Computed values

We ran PBEsol (partly with r2SCAN force constants) + T-matrix and Boltzmann transport on Zn at an interstitial site (Zn_i) in 4H-SiC (4H polytype, charge +2, no free-carrier scattering, 1e20 defects/cm³) (remark: the same calculation in r2SCAN missed its lab check on dopants that give free carriers; the defect's scattering is probably a little low) and found that its average inverse relaxation time for phonon-defect scattering at 2 THz (force-constant change ΔK only) is 0.087 ns⁻¹, its average inverse relaxation time for phonon-defect scattering at 3 THz (force-constant change ΔK only) is 0.50 ns⁻¹, its average inverse relaxation time for phonon-defect scattering at 4 THz (force-constant change ΔK only) is 1.9 ns⁻¹, its average inverse relaxation time for phonon-defect scattering at 6 THz (force-constant change ΔK only) is 17 ns⁻¹, its average inverse relaxation time for phonon-defect scattering at 8 THz (force-constant change ΔK only) is 110 ns⁻¹ and its average inverse relaxation time for phonon-defect scattering at 12 THz (force-constant change ΔK only) is 160 ns⁻¹.
When substitutional Co on the B site (CoB) in B1 N1 (F-43m) (charge -1, 3 unpaired electrons, no free-carrier scattering, 1e20 defects/cm³) is calculated with r2SCAN + T-matrix and Boltzmann transport (remark: this method missed its lab check on dopants that give free carriers; the defect's scattering is probably a little low; leaves out scattering by the defect's spin or reorientation), the average inverse relaxation time for phonon-defect scattering at 3 THz (force-constant change ΔK only) is 0.088 ns⁻¹, the average inverse relaxation time for phonon-defect scattering at 4 THz (force-constant change ΔK only) is 0.29 ns⁻¹, the average inverse relaxation time for phonon-defect scattering at 6 THz (force-constant change ΔK only) is 1.7 ns⁻¹, the average inverse relaxation time for phonon-defect scattering at 8 THz (force-constant change ΔK only) is 7.4 ns⁻¹, the average inverse relaxation time for phonon-defect scattering at 12 THz (force-constant change ΔK only) is 120 ns⁻¹ and the average inverse relaxation time for phonon-defect scattering at 16 THz (force-constant change ΔK only) is 130 ns⁻¹.
We ran HSE06 (partly with r2SCAN force constants) + T-matrix and Boltzmann transport on substitutional Fe on the Ga site (FeGa) in Ga1 In1 O4 Zn1 (R3m) (ordered model, charge +1, 4 unpaired electrons, no free-carrier scattering, 1e20 defects/cm³) (remark: the same calculation in r2SCAN missed its lab check on dopants that give free carriers; the defect's scattering is probably a little low; leaves out scattering by the defect's spin or reorientation; the change in the bonds probably reaches beyond the atoms calculated; the real, disordered material conducts heat much less well) and found that its average inverse relaxation time for phonon-defect scattering at 0.5 THz (force-constant change ΔK only) is 0.0037 ns⁻¹, its average inverse relaxation time for phonon-defect scattering at 1 THz (force-constant change ΔK only) is 0.047 ns⁻¹, its average inverse relaxation time for phonon-defect scattering at 1.5 THz (force-constant change ΔK only) is 0.20 ns⁻¹, its average inverse relaxation time for phonon-defect scattering at 2 THz (force-constant change ΔK only) is 0.67 ns⁻¹, its average inverse relaxation time for phonon-defect scattering at 3 THz (force-constant change ΔK only) is 23 ns⁻¹ and its average inverse relaxation time for phonon-defect scattering at 4 THz (force-constant change ΔK only) is 19 ns⁻¹.
We ran PBEsol (partly with r2SCAN force constants) + T-matrix and Boltzmann transport on substitutional C on the O site (CO) in cubic In2O3 (charge +4, C relaxed off the site, like an interstitial beside a vacancy, no free-carrier scattering, 1e20 defects/cm³) (remark: the same calculation in r2SCAN missed its lab check on dopants that give free carriers; the defect's scattering is probably a little low; the change in the bonds probably reaches beyond the atoms calculated; rough, as an atom is too loosely held to be harmonic) and found that its average inverse relaxation time for phonon-defect scattering at 0.5 THz (force-constant change ΔK only) is 0.36 ns⁻¹, its average inverse relaxation time for phonon-defect scattering at 1 THz (force-constant change ΔK only) is 6.0 ns⁻¹, its average inverse relaxation time for phonon-defect scattering at 1.5 THz (force-constant change ΔK only) is 34 ns⁻¹, its average inverse relaxation time for phonon-defect scattering at 2 THz (force-constant change ΔK only) is 120 ns⁻¹, its average inverse relaxation time for phonon-defect scattering at 3 THz (force-constant change ΔK only) is 170 ns⁻¹ and its average inverse relaxation time for phonon-defect scattering at 4 THz (force-constant change ΔK only) is 150 ns⁻¹.
We ran r2SCAN + T-matrix and Boltzmann transport on Pt on Si's site in diamond cubic Si (Fd-3m) (charge +1, 1 unpaired electron, no free-carrier scattering, 1e20 defects/cm³) (remark: this method missed its lab check on dopants that give free carriers; leaves out scattering by the defect's spin or reorientation; rough, as its electronic state depends on the k-points) and found that its average inverse relaxation time for phonon-defect scattering at 1 THz (force-constant change ΔK only) is 1.8 ns⁻¹, its average inverse relaxation time for phonon-defect scattering at 1.5 THz (force-constant change ΔK only) is 15 ns⁻¹, its average inverse relaxation time for phonon-defect scattering at 2 THz (force-constant change ΔK only) is 130 ns⁻¹, its average inverse relaxation time for phonon-defect scattering at 3 THz (force-constant change ΔK only) is 170 ns⁻¹, its average inverse relaxation time for phonon-defect scattering at 4 THz (force-constant change ΔK only) is 110 ns⁻¹ and its average inverse relaxation time for phonon-defect scattering at 6 THz (force-constant change ΔK only) is 100 ns⁻¹.
When substitutional Ge on the As site (GeAs) in zincblende GaAs (charge -1, no free-carrier scattering, 1e20 defects/cm³) is calculated with PBEsol (partly with r2SCAN force constants) + T-matrix and Boltzmann transport (remark: the same calculation in r2SCAN missed its lab check on dopants that give free carriers; the defect's scattering is probably a little low; the change in the bonds probably reaches beyond the atoms calculated), the average inverse relaxation time for phonon-defect scattering at 0.5 THz (force-constant change ΔK only) is 0.0026 ns⁻¹, the average inverse relaxation time for phonon-defect scattering at 1 THz (force-constant change ΔK only) is 0.060 ns⁻¹, the average inverse relaxation time for phonon-defect scattering at 1.5 THz (force-constant change ΔK only) is 1.0 ns⁻¹, the average inverse relaxation time for phonon-defect scattering at 2 THz (force-constant change ΔK only) is 14 ns⁻¹, the average inverse relaxation time for phonon-defect scattering at 3 THz (force-constant change ΔK only) is 14 ns⁻¹ and the average inverse relaxation time for phonon-defect scattering at 4 THz (force-constant change ΔK only) is 0.35 ns⁻¹.
When substitutional Zn on the Ga site (ZnGa) in β-Ga2O3 (tetrahedral Ga site, charge -1, no free-carrier scattering, 1e20 defects/cm³) is calculated with r2SCAN + T-matrix and Boltzmann transport (remark: this method missed its lab check on dopants that give free carriers; the defect's scattering is probably a little low; the longest shear waves are probably too slow), the average inverse relaxation time for phonon-defect scattering at 1 THz (force-constant change ΔK only) is 0.086 ns⁻¹.
We ran HSE06 (partly with r2SCAN force constants) + T-matrix and Boltzmann transport on substitutional N on the O site (NO) in corundum (Al2O3) (charge -1, no free-carrier scattering, 1e20 defects/cm³) (remark: the same calculation in r2SCAN missed its lab check on dopants that give free carriers; the defect's scattering is probably a little low) and found that its average inverse relaxation time for phonon-defect scattering at 2 THz (force-constant change ΔK only) is 0.025 ns⁻¹, its average inverse relaxation time for phonon-defect scattering at 3 THz (force-constant change ΔK only) is 0.14 ns⁻¹, its average inverse relaxation time for phonon-defect scattering at 4 THz (force-constant change ΔK only) is 0.58 ns⁻¹, its average inverse relaxation time for phonon-defect scattering at 6 THz (force-constant change ΔK only) is 6.7 ns⁻¹, its average inverse relaxation time for phonon-defect scattering at 8 THz (force-constant change ΔK only) is 29 ns⁻¹ and its average inverse relaxation time for phonon-defect scattering at 12 THz (force-constant change ΔK only) is 74 ns⁻¹.
When substitutional Cr on the Mg site (CrMg) in B1 MgO (charge +1, 3 unpaired electrons, no free-carrier scattering, 1e20 defects/cm³) is calculated with HSE06 (partly with r2SCAN force constants) + T-matrix and Boltzmann transport (remark: the same calculation in r2SCAN missed its lab check on dopants that give free carriers; the defect's scattering is probably a little low; leaves out scattering by the defect's spin or reorientation), the average inverse relaxation time for phonon-defect scattering at 2 THz (force-constant change ΔK only) is 0.013 ns⁻¹, the average inverse relaxation time for phonon-defect scattering at 3 THz (force-constant change ΔK only) is 0.068 ns⁻¹, the average inverse relaxation time for phonon-defect scattering at 4 THz (force-constant change ΔK only) is 0.25 ns⁻¹, the average inverse relaxation time for phonon-defect scattering at 6 THz (force-constant change ΔK only) is 3.4 ns⁻¹, the average inverse relaxation time for phonon-defect scattering at 8 THz (force-constant change ΔK only) is 28 ns⁻¹ and the average inverse relaxation time for phonon-defect scattering at 12 THz (force-constant change ΔK only) is 78 ns⁻¹.
When substitutional Ge (GeC) in cubic diamond (C) (neutral, 1e20 defects/cm³) is calculated with r2SCAN + T-matrix and Boltzmann transport (remark: this method missed its lab check), the average inverse relaxation time for phonon-defect scattering at 4 THz (force-constant change ΔK only) is 0.068 ns⁻¹, the average inverse relaxation time for phonon-defect scattering at 6 THz (force-constant change ΔK only) is 0.36 ns⁻¹, the average inverse relaxation time for phonon-defect scattering at 8 THz (force-constant change ΔK only) is 1.3 ns⁻¹, the average inverse relaxation time for phonon-defect scattering at 12 THz (force-constant change ΔK only) is 9.3 ns⁻¹, the average inverse relaxation time for phonon-defect scattering at 16 THz (force-constant change ΔK only) is 70 ns⁻¹ and the average inverse relaxation time for phonon-defect scattering at 24 THz (force-constant change ΔK only) is 71 ns⁻¹.
When C on Ge's site in zinc-blende GeSi (F-43m) (ordered model, neutral, 1e20 defects/cm³) is calculated with HSE06 (partly with r2SCAN force constants) + T-matrix and Boltzmann transport (remark: the same calculation in r2SCAN missed its lab check; the real, disordered material conducts heat much less well), the average inverse relaxation time for phonon-defect scattering at 0.5 THz (force-constant change ΔK only) is 0.0015 ns⁻¹, the average inverse relaxation time for phonon-defect scattering at 1 THz (force-constant change ΔK only) is 0.028 ns⁻¹, the average inverse relaxation time for phonon-defect scattering at 1.5 THz (force-constant change ΔK only) is 0.21 ns⁻¹, the average inverse relaxation time for phonon-defect scattering at 2 THz (force-constant change ΔK only) is 1.2 ns⁻¹, the average inverse relaxation time for phonon-defect scattering at 3 THz (force-constant change ΔK only) is 22 ns⁻¹ and the average inverse relaxation time for phonon-defect scattering at 4 THz (force-constant change ΔK only) is 74 ns⁻¹.
When Sn on Al's site in zinc-blende AlAs (F-43m) (charge +1, no free-carrier scattering, 1e20 defects/cm³) is calculated with PBEsol (partly with r2SCAN force constants) + T-matrix and Boltzmann transport (remark: the same calculation in r2SCAN missed its lab check on dopants that give free carriers; the defect's scattering is probably a little low), the average inverse relaxation time for phonon-defect scattering at 0.5 THz (force-constant change ΔK only) is 0.0012 ns⁻¹, the average inverse relaxation time for phonon-defect scattering at 1 THz (force-constant change ΔK only) is 0.038 ns⁻¹, the average inverse relaxation time for phonon-defect scattering at 1.5 THz (force-constant change ΔK only) is 0.29 ns⁻¹, the average inverse relaxation time for phonon-defect scattering at 2 THz (force-constant change ΔK only) is 2.2 ns⁻¹, the average inverse relaxation time for phonon-defect scattering at 3 THz (force-constant change ΔK only) is 16 ns⁻¹ and the average inverse relaxation time for phonon-defect scattering at 4 THz (force-constant change ΔK only) is 7.2 ns⁻¹.
We ran HSE06 (partly with r2SCAN force constants) + T-matrix and Boltzmann transport on substitutional P on the B site (PB) in cubic BAs (charge +1, 1 unpaired electron, no free-carrier scattering, 1e20 defects/cm³) (remark: the same calculation in r2SCAN missed its lab check on dopants that give free carriers; leaves out scattering by the defect's spin or reorientation; rough, as its electronic state depends on the k-points) and found that its average inverse relaxation time for phonon-defect scattering at 1.5 THz (force-constant change ΔK only) is 5.6 ns⁻¹, its average inverse relaxation time for phonon-defect scattering at 2 THz (force-constant change ΔK only) is 50 ns⁻¹, its average inverse relaxation time for phonon-defect scattering at 3 THz (force-constant change ΔK only) is 150 ns⁻¹, its average inverse relaxation time for phonon-defect scattering at 4 THz (force-constant change ΔK only) is 78 ns⁻¹, its average inverse relaxation time for phonon-defect scattering at 6 THz (force-constant change ΔK only) is 56 ns⁻¹ and its average inverse relaxation time for phonon-defect scattering at 8 THz (force-constant change ΔK only) is 54 ns⁻¹.
We ran HSE06 (partly with r2SCAN force constants) + T-matrix and Boltzmann transport on substitutional C on the In site (CIn) in zincblende InP (F-43m) (charge +1, no free-carrier scattering, 1e20 defects/cm³) (remark: the same calculation in r2SCAN missed its lab check on dopants that give free carriers; the defect's scattering is probably a little low) and found that its average inverse relaxation time for phonon-defect scattering at 0.5 THz (force-constant change ΔK only) is 0.023 ns⁻¹, its average inverse relaxation time for phonon-defect scattering at 1 THz (force-constant change ΔK only) is 0.67 ns⁻¹, its average inverse relaxation time for phonon-defect scattering at 1.5 THz (force-constant change ΔK only) is 10 ns⁻¹, its average inverse relaxation time for phonon-defect scattering at 2 THz (force-constant change ΔK only) is 41 ns⁻¹ and its average inverse relaxation time for phonon-defect scattering at 3 THz (force-constant change ΔK only) is 85 ns⁻¹.
When Pd on Al's site in wurtzite AlN (P63mc) (neutral, 3 unpaired electrons, 1e20 defects/cm³) is calculated with PBEsol (partly with r2SCAN force constants) + T-matrix and Boltzmann transport (remark: the same calculation in r2SCAN missed its lab check; leaves out scattering by the defect's spin or reorientation), the average inverse relaxation time for phonon-defect scattering at 2 THz (force-constant change ΔK only) is 0.39 ns⁻¹, the average inverse relaxation time for phonon-defect scattering at 3 THz (force-constant change ΔK only) is 2.5 ns⁻¹, the average inverse relaxation time for phonon-defect scattering at 4 THz (force-constant change ΔK only) is 15 ns⁻¹, the average inverse relaxation time for phonon-defect scattering at 6 THz (force-constant change ΔK only) is 150 ns⁻¹, the average inverse relaxation time for phonon-defect scattering at 8 THz (force-constant change ΔK only) is 92 ns⁻¹ and the average inverse relaxation time for phonon-defect scattering at 12 THz (force-constant change ΔK only) is 69 ns⁻¹.
When Al on Ge's site in diamond-cubic Ge (Fd-3m) (charge -1, no free-carrier scattering, 1e20 defects/cm³) is calculated with HSE06 (partly with r2SCAN force constants) + T-matrix and Boltzmann transport (remark: the same calculation in r2SCAN missed its lab check on dopants that give free carriers), the average inverse relaxation time for phonon-defect scattering at 0.5 THz (force-constant change ΔK only) is 0.0060 ns⁻¹, the average inverse relaxation time for phonon-defect scattering at 1 THz (force-constant change ΔK only) is 0.11 ns⁻¹, the average inverse relaxation time for phonon-defect scattering at 1.5 THz (force-constant change ΔK only) is 0.78 ns⁻¹, the average inverse relaxation time for phonon-defect scattering at 2 THz (force-constant change ΔK only) is 11 ns⁻¹, the average inverse relaxation time for phonon-defect scattering at 3 THz (force-constant change ΔK only) is 14 ns⁻¹ and the average inverse relaxation time for phonon-defect scattering at 4 THz (force-constant change ΔK only) is 4.6 ns⁻¹.
We ran HSE06 (partly with r2SCAN force constants) + T-matrix and Boltzmann transport on C on O's site in rutile SnO2 (P42/mnm) (charge +4, C relaxed off the site, like an interstitial beside a vacancy, no free-carrier scattering, 1e20 defects/cm³) (remark: the same calculation in r2SCAN missed its lab check on dopants that give free carriers; the defect's scattering is probably a little low; rough, as a distortion around the defect is nearly unstable) and found that its average inverse relaxation time for phonon-defect scattering at 1.5 THz (force-constant change ΔK only) is 36 ns⁻¹, its average inverse relaxation time for phonon-defect scattering at 2 THz (force-constant change ΔK only) is 220 ns⁻¹, its average inverse relaxation time for phonon-defect scattering at 3 THz (force-constant change ΔK only) is 230 ns⁻¹, its average inverse relaxation time for phonon-defect scattering at 4 THz (force-constant change ΔK only) is 170 ns⁻¹, its average inverse relaxation time for phonon-defect scattering at 6 THz (force-constant change ΔK only) is 200 ns⁻¹ and its average inverse relaxation time for phonon-defect scattering at 8 THz (force-constant change ΔK only) is 190 ns⁻¹.
We ran r2SCAN + T-matrix and Boltzmann transport on C on Hf's site in monoclinic HfO2 (P21/c) (charge -4, C relaxed off the site, like an interstitial beside a vacancy, no free-carrier scattering, 1e20 defects/cm³) (remark: this method missed its lab check on dopants that give free carriers; the defect's scattering is probably a little low; the host's anharmonic force constants fit less well than usual) and found that its average inverse relaxation time for phonon-defect scattering at 1.5 THz (force-constant change ΔK only) is 55 ns⁻¹, its average inverse relaxation time for phonon-defect scattering at 2 THz (force-constant change ΔK only) is 160 ns⁻¹, its average inverse relaxation time for phonon-defect scattering at 3 THz (force-constant change ΔK only) is 140 ns⁻¹, its average inverse relaxation time for phonon-defect scattering at 4 THz (force-constant change ΔK only) is 150 ns⁻¹, its average inverse relaxation time for phonon-defect scattering at 6 THz (force-constant change ΔK only) is 160 ns⁻¹ and its average inverse relaxation time for phonon-defect scattering at 8 THz (force-constant change ΔK only) is 190 ns⁻¹.
When N on O's site in rutile GeO2 (P42/mnm) (neutral, 1 unpaired electron, 1e20 defects/cm³) is calculated with HSE06 (partly with r2SCAN force constants) + T-matrix and Boltzmann transport (remark: the same calculation in r2SCAN missed its lab check; leaves out scattering by the defect's spin or reorientation), the average inverse relaxation time for phonon-defect scattering at 1.5 THz (force-constant change ΔK only) is 0.026 ns⁻¹, the average inverse relaxation time for phonon-defect scattering at 2 THz (force-constant change ΔK only) is 0.084 ns⁻¹, the average inverse relaxation time for phonon-defect scattering at 3 THz (force-constant change ΔK only) is 0.49 ns⁻¹, the average inverse relaxation time for phonon-defect scattering at 4 THz (force-constant change ΔK only) is 2.8 ns⁻¹, the average inverse relaxation time for phonon-defect scattering at 6 THz (force-constant change ΔK only) is 11 ns⁻¹ and the average inverse relaxation time for phonon-defect scattering at 8 THz (force-constant change ΔK only) is 6.3 ns⁻¹.
When substitutional Zn on the Cd site (ZnCd) in zincblende CdTe (F-43m) (neutral, 1e20 defects/cm³) is calculated with HSE06 (partly with r2SCAN force constants) + T-matrix and Boltzmann transport (remark: the same calculation in r2SCAN missed its lab check; a lower structure may have been missed; this charge state may not be the stable one), the average inverse relaxation time for phonon-defect scattering at 0.5 THz (force-constant change ΔK only) is 0.061 ns⁻¹, the average inverse relaxation time for phonon-defect scattering at 1 THz (force-constant change ΔK only) is 3.5 ns⁻¹ and the average inverse relaxation time for phonon-defect scattering at 1.5 THz (force-constant change ΔK only) is 11 ns⁻¹.
We ran PBEsol (partly with r2SCAN force constants) + T-matrix and Boltzmann transport on P on N's site in beta-Si3N4 (P63/m) (6h N site, charge +1, 1 unpaired electron, no free-carrier scattering, 1e20 defects/cm³) (remark: the same calculation in r2SCAN missed its lab check on dopants that give free carriers; the defect's scattering is probably a little low; leaves out scattering by the defect's spin or reorientation; this method makes the pure crystal's conductivity far too high; rough, as an atom is too loosely held to be harmonic) and found that its average inverse relaxation time for phonon-defect scattering at 2 THz (force-constant change ΔK only) is 3.3 ns⁻¹, its average inverse relaxation time for phonon-defect scattering at 3 THz (force-constant change ΔK only) is 130 ns⁻¹, its average inverse relaxation time for phonon-defect scattering at 4 THz (force-constant change ΔK only) is 130 ns⁻¹, its average inverse relaxation time for phonon-defect scattering at 6 THz (force-constant change ΔK only) is 95 ns⁻¹, its average inverse relaxation time for phonon-defect scattering at 8 THz (force-constant change ΔK only) is 120 ns⁻¹ and its average inverse relaxation time for phonon-defect scattering at 12 THz (force-constant change ΔK only) is 120 ns⁻¹.
We ran PBEsol (partly with r2SCAN force constants) + T-matrix and Boltzmann transport on substitutional Er on the Zn site (ErZn) in zincite (ZnO) (charge +1, no free-carrier scattering, 1e20 defects/cm³) (remark: the same calculation in r2SCAN missed its lab check on dopants that give free carriers; the defect's scattering is probably a little low; the longest shear waves are probably too slow) and found that its average inverse relaxation time for phonon-defect scattering at 0.5 THz (force-constant change ΔK only) is 0.41 ns⁻¹ and its average inverse relaxation time for phonon-defect scattering at 1 THz (force-constant change ΔK only) is 6.0 ns⁻¹.
We ran HSE06 (partly with r2SCAN force constants) + T-matrix and Boltzmann transport on substitutional Ge on the Ga site (GeGa) in wurtzite GaN (P6_3mc) (charge +1, no free-carrier scattering, 1e20 defects/cm³) (remark: the same calculation in r2SCAN missed its lab check on dopants that give free carriers; the defect's scattering is probably a little low) and found that its average inverse relaxation time for phonon-defect scattering at 1 THz (force-constant change ΔK only) is 0.0030 ns⁻¹, its average inverse relaxation time for phonon-defect scattering at 1.5 THz (force-constant change ΔK only) is 0.016 ns⁻¹, its average inverse relaxation time for phonon-defect scattering at 2 THz (force-constant change ΔK only) is 0.056 ns⁻¹, its average inverse relaxation time for phonon-defect scattering at 3 THz (force-constant change ΔK only) is 0.35 ns⁻¹, its average inverse relaxation time for phonon-defect scattering at 4 THz (force-constant change ΔK only) is 1.7 ns⁻¹ and its average inverse relaxation time for phonon-defect scattering at 6 THz (force-constant change ΔK only) is 11 ns⁻¹.